Simulation summary

[r²SCAN] YFe2B2 in P-1: worst-axis resistivity scaling figure of merit ρ0 × λ = 40.9 ×10⁻¹⁶ Ω m²